Simulation summary

Q: What does a dielectric-dependent hybrid+SOC give for the interface of La<sub>0.5</sub>Bi<sub>0.5</sub>Al<sub>0.5</sub>Lu<sub>0.5</sub>O<sub>3</sub> with BaTiO<sub>3</sub>, coherently strained to (001)-oriented BaTiO<sub>3</sub> (remark: this method failed a lab check: barrier for electrons)?
A: The band offset CBM(BaTiO<sub>3</sub>) − CBM(La<sub>0.5</sub>Bi<sub>0.5</sub>Al<sub>0.5</sub>Lu<sub>0.5</sub>O<sub>3</sub>) is -1.187 eV.

Task: estimate the r2SCAN+rVV10 result for ThOTe(001) covered by CoPt(001).
Answer: closest atomic contact across the interface 2.56 angstrom and interfacial dipole shift -0.23 eV

Q: What does r2SCAN+rVV10 give for F-43m NiMnSb(111) on P42/nmc ZrO2(101) (remark: this method failed a lab check: work of separation)?
A: The W<sub>sep</sub> is 1.37 J m⁻².

Q: What does r2SCAN+rVV10 with HSE06 band edges give for TiAl(101) on YF3(010) (β-YF3 structure)?
A: The E<sub>c</sub> − E<sub>F</sub> at the interface is 3.04 eV.

Task: estimate the r2SCAN+rVV10 with HSE06 band edges result for Co<sub>2</sub>Si(001) on As<sub>2</sub>Se<sub>3</sub>(010) (remark: this method failed a lab check: a barrier's change between two metals on one substrate).
Answer: E<sub>c</sub> − E<sub>F</sub> at the interface 1.17 eV and E<sub>F</sub> − E<sub>v</sub> at the interface 0.80 eV

Task: estimate the r2SCAN+rVV10 with HSE06 band edges result for a LiO(11-20)/TmNiSb(110) heterostructure (remark: 4f levels left out).
Answer: band offset VBM(LiO) − VBM(TmNiSb) -3.32 eV and band offset CBM(LiO) − CBM(TmNiSb) 0.66 eV

Q: What does r2SCAN with hybrid band edges give for amorphous Tb0.9B0.1O1.5 on 4H-SiC (remark: a learned potential made the glass; 4f levels left out)?
A: The band offset VBM(4H-SiC) − VBM(Tb<sub>0.9</sub>B<sub>0.1</sub>O<sub>1.5</sub>) is 2.704 eV.

Task: estimate the r2SCAN result for the largely disordered CaMo/amorphous ZrO<sub>2</sub> interface, with 2 interfacial O atoms per nm² (remark: a learned potential made the glass).
Answer: metal work function after separation from the dielectric 2.929 eV and unrelaxed W<sub>sep</sub> 3.660 J m⁻²

Q: What does r2SCAN+rVV10 give for Fm-3m SrF2(110) on Im-3m Ta(110) (remark: an idealized interface; this method failed its lab check)?
A: The inverse interfacial capacitance density including ionic relaxation is -2.0 m²/F and the additional equivalent oxide thickness (EOT) including ionic relaxation is -0.7 angstrom.

Task: estimate the r2SCAN with hybrid band edges result for a 4H-SiC channel with an amorphous Zn<sub>0.9</sub>Al<sub>0.1</sub>O<sub>1.05</sub> dielectric (remark: a learned potential made the glass; this method failed a lab check: barrier for electrons).
Answer: band offset CBM(Zn<sub>0.9</sub>Al<sub>0.1</sub>O<sub>1.05</sub>) − CBM(4H-SiC) -1.734 eV

Task: estimate the r2SCAN result for P in place of Si at the interface of NiSi2(001) on Si(001) (1.69×10¹⁴ per cm²) (remark: the Fermi level reaches a band edge; an idealized interface; this method failed its lab check).
Answer: ΔΦ<sub>Bn</sub> (doped − undoped) -0.26 eV

Task: estimate the r2SCAN+rVV10 result for TbNiSb(110) covered by Sc<sub>2</sub>C(01-11) (remark: this method failed a lab check: work of separation).
Answer: W<sub>sep</sub> 1.95 J m⁻²